Calculated properties

tetragonal HfCo2Si2 (I4/mmm) by DFT-r2SCAN (remark: doubtful: it includes the strain energy of another functional's geometry) => enthalpy of formation -0.7 eV per atom
L12 Ni3Mn (Pm-3m) by DFT-PBEsol => Debye temperature (elastic) 518.6 K
LiMgPdSn-type VMnCoAl by DFT-PBE => computed band-gap energy 0.0 eV
RuPt (R-3m) by PET-MAD-S 1.6 (machine-learned potential) => minimum optical phonon frequency ω_min at the Γ point (imaginary modes negative) 122.0 1/cm
Pb2SnTiO6 (Pmm2) by DFT-r2SCAN => electron effective mass 0.80 m0
trigonal AuBiSe2 (P3m1), under 8 GPa by PBE+D3(BJ) => DOS within ~0.2 eV of EF 0.702 states/eV per atom
ZrSiTe (P4/nmm) by DFT (LDA) (remark: doubtful) => DOS within ~0.2 eV of EF 0.101 states/eV per atom
rhombohedral SnSiGe2 (R3m), under biaxial strain of +2.4% in the (0001) plane by GFN1-xTB (tight binding) => mean atomic volume 26 Å3/atom
β-NaFeO2-type MgSiN2, +2% strain applied along the [100] axis by SevenNet-l3i5 (machine-learned potential) => energy relative to the unstrained structure 3.231 meV/atom, uniaxial stress (tension positive) 4.806 GPa
Sc2In3AlN6 (Pm), +2% uniaxial strain along [100] by DFT-PBEsol (remark: doubtful) => harmonic mean of the directional hole effective masses 0.524 m0
rhombohedral SnTiC2 (R-3m) by DFT-r2SCAN => DOS within ~0.2 eV of EF 0.168 states/eV per atom, avg. Fermi velocity vF 5.005 10⁵ m/s
orthorhombic W3MoSe8 (Imm2) by PET-OMat-S+D3(BJ) (machine-learned potential) => mean atomic volume 20 Å3/atom
alpha′-NaV2O5 by DFT-PBEsol => longest V–X distance (X = first-shell neighbor) 1.974 Å
rhombohedral ZrTaNbVC4 (R3m), +3% biaxial strain parallel to (0001), zero out-of-plane strain by r2SCAN+D3(BJ)-ATM+SOC (remark: doubtful: it includes the strain energy of another functional's geometry) => energy relative to the unstrained structure 24.89 meV/atom
orthorhombic FeCoNi (Amm2) by DFT-PBEsol => DOS within ~0.2 eV of EF 0.933 states/eV per atom, spin polarization near the Fermi level -54.79 %, max. atomic spin moment ms 2.382 Bohr magnetons
hexagonal Zr6MnTe2 (P-62m) by DFT (LDA) => DOS within ~0.2 eV of EF 0.835 states/eV per atom, spin polarization near the Fermi level -15.65 %, max. atomic spin moment ms 1.618 Bohr magnetons
trigonal Cd5ZnO6 (P-3m1), under biaxial strain of +1.5% in the (0001) plane by CHGNet 0.3.0 (machine-learned potential) => energy relative to the unstrained structure 2.872 meV/atom, average in-plane stress (tensile positive) 2.334 GPa
cubic Li2RbBiI6 (Fm-3m) by DFT-PBEsol => mean atomic volume 52 Å3/atom
Ti4WC5 (R-3m) by DFT-PBE => DOS within ~0.2 eV of EF 0.246 states/eV per atom
rhombohedral Hf3Zr2O10 (R-3m), under biaxial strain of +4.5% in the (10-10) plane by PET-OMat-S (machine-learned potential) => mean atomic volume 11 Å3/atom
Ti2Nb2VN5 (I4mm), +2% biaxial strain in the (100) plane by BLYP => mean atomic volume 11 Å3/atom
orthorhombic Rb2NiTe2 (Immm), -2% strain applied along the [010] axis by MACE-MPA-0 (machine-learned potential) => minimum optical phonon frequency ω_min at the Γ point (imaginary modes negative) 45.55 1/cm
tetragonal YZn4Al8 (I4/mmm) by PET-OMat-S (machine-learned potential) (remark: without LO-TO splitting) => highest optical phonon frequency at Γ 296 1/cm
ScFeCl6, freestanding sheet, under an in-plane biaxial strain of -1% by PW91 (remark: doubtful) => electron effective mass 3.14 m0